Computed values

According to DFT-PBEsol, CaPbF6 (Fm-3m) has a calculated minimum direct band gap of 3.699 eV.